At the r2SCAN level, CaCu2O2 [I4_1/amd, no. 141] (+1.6% uniaxial strain along [110]) shows an a-axis length of 5.270 angstrom, a length of lattice vector c of 9.512 angstrom, a volumetric mass density of 5.009 g/cc, a mean NN distance of 1.932 angstrom, a shortest Ca–neighbor distance in the first coordination shell of 2.274 angstrom and a longest Ca–X distance (X = first-shell neighbor) of 2.274 angstrom.
At the PBEsol level, PbSb2Si [R3m, no. 160] shows an a-axis length of 4.746 angstrom, a length of lattice vector c of 19.49 angstrom, a volumetric mass density of 6.273 g/cc and a mean NN distance of 2.744 angstrom.
According to PBE+U, MnO9P3 [Cc, no. 9] has an a-axis length of 11.55 angstrom, a unit-cell edge length b of 6.659 angstrom, a length of lattice vector c of 9.785 angstrom and a lattice parameter β (conventional cell) of 91.70 deg.
According to PBE, AgAlLi2N2 [Pmn2_1, no. 31] (at 3 GPa) has an a-axis length of 3.191 angstrom, a unit-cell edge length b of 8.177 angstrom, a length of lattice vector c of 4.796 angstrom, a volumetric mass density of 4.692 g/cc, a mean NN distance of 1.978 angstrom and a shortest Ag–neighbor distance in the first coordination shell of 2.330 angstrom.
At the rev-vdW-DF2 level, C7GeSi6 [R3m, no. 160] shows an a-axis length of 2.843 angstrom, a length of lattice vector c of 66.96 angstrom, a volumetric mass density of 3.456 g/cc, a mean NN distance of 1.788 angstrom, a shortest Si–neighbor distance in the first coordination shell of 1.793 angstrom and a longest Si–X distance (X = first-shell neighbor) of 2.387 angstrom.
According to PBE, Ga2AlP3 [I-4m2] has an a-axis length of 3.895 angstrom, a length of lattice vector c of 16.50 angstrom, a volumetric mass density of 3.442 g/cc, a mean NN distance of 2.382 angstrom, a shortest P–neighbor distance in the first coordination shell of 2.380 angstrom and a longest P–X distance (X = first-shell neighbor) of 2.388 angstrom.
At the PBEsol level, Al2GaInO6 [R3, no. 146] shows an a-axis length of 5.021 angstrom, a length of lattice vector c of 13.34 angstrom, a volumetric mass density of 5.720 g/cc, a mean NN distance of 1.911 angstrom, a shortest In–neighbor distance in the first coordination shell of 2.073 angstrom and a longest In–X distance (X = first-shell neighbor) of 2.288 angstrom.
According to PBEsol, As3Ga2In [Imm2, no. 44] (+0.5% biaxial strain in the (010) plane) has an a-axis length of 4.118 angstrom, a unit-cell edge length b of 12.26 angstrom, a length of lattice vector c of 5.835 angstrom, a volumetric mass density of 5.400 g/cc, a mean NN distance of 2.480 angstrom and a shortest As–neighbor distance in the first coordination shell of 2.452 angstrom.